Simulation summary

At the r²SCAN on HSE06 geometries level, B on Si's site next to N on O's site in alpha-quartz SiO2 [P3221] (charge -1, spin 1/2, about C1 symmetry, nucleus: O with 1 B at 1.47 Å and 1 Si at 1.58 Å, 2.43 Å from the atom with the most spin) (remark: in a test radical the isotropic part was over 25% off the all-electron value) shows an isotropic ¹⁷O hyperfine constant A_iso of -3.95 MHz and an axial component of the ¹⁷O hyperfine tensor, (A∥ − A_iso)/2 of -4.98 MHz.
According to r²SCAN + Landauer transport, the Σ57 (871)[-111] symmetric tilt grain boundary in fcc Cu (remark: this method missed its lab check; a lower structure may exist; may depend on the cell's size) has a specific resistance of 0.0641 fΩ m², a R̄ of 6.97 % and a Landauer conductance divided by cross-sectional area of 1.088 ×10¹⁵ S/m².
According to ωB97X-D3(BJ), gaseous TiF3(NH2)⁺ (doublet, cation of: amidotrifluorotitanium) has a distance from the titanium centre to a ligand fluorine atom of 1.709 Å, a Ti–N interatomic distance of 2.121 Å, a smallest angle subtended at titanium by two bonded fluorine atoms of 114 °, a maximum F-Ti-F angle of 115 °, a narrowest F–Ti–N angle of 104 ° and a largest F–Ti–N bond angle of 105 °.
At the B2GP-PLYP-D3(BJ)//ωB97X-D3(BJ) level, gaseous SnMe3F (name: fluorotrimethyltin) (remark: not checked against measurements) shows an IP_vert of 10.13 eV and an ionization energy (adiabatic) of 9.17 eV.